Computed values

We ran PET-OMat-S (machine-learned potential) on CaN$_3$Ti$_2$ (Immm) and found that its formation enthalpy is -1.5 eV per atom.

We ran r²SCAN+rVV10 on the (100) surface of La2Ir2Ni (Immm) (6.4 Å film) and found that its electronic density of states near the Fermi level (within about 0.2 eV) is 0.990 states/eV per atom.

When TaNb5 (F-43m) is calculated with RPA@r²SCAN, the ΔH$_{mix}$ from the Fd-3m end members Nb and Ta is -8.238 meV/atom.

We ran MACE-MPA-0 (machine-learned potential) on Nb$_2$O$_{12}$Y$_5$ (C2/m) and found that its average volume per atom is 14 Å³/atom.